DFT results

compound	system	theory	remark	energy of reaction for ligand uptake [eV]
α-AlF3 (01-12) surface with one additional AlF3 unit on it	reaction Al* + F* + Al(CH3)3(g) → Al(CH3)* + AlF(CH3)2(g) at the added Al atom (originally bonded to 5 F), surface unit cell of 1.92 nm²	RPBE//r²SCAN+rVV10	not checked against measurements	-0.35
amorphous HfO2 with 6.7 F per nm²	reaction Hf* + F* + HCl(g) → HfCl* + HF(g) at a top Hf atom (originally bonded to 5 F and 1 O), 1.19 nm² cell	HSE06-D3(BJ)//r²SCAN+rVV10	not checked against measurements; one patch of a glass that a learned potential made; the surface is metastable, as it has a lower form	0.05
bare amorphous Al2O3 surface	reaction Al(Me2amd)2* + H(Me2amd)(g) → Al(Me2amd)3* + H* (on O) (Me2amd = N,N'-dimethylacetamidinate) at a top Al atom (originally bonded to 3 O), surface unit cell of 1.11 nm²	ωB97M-V//r²SCAN+rVV10	not checked against measurements; a state may be metastable; crowded by its periodic images; one patch of a glass that a learned potential made	-0.70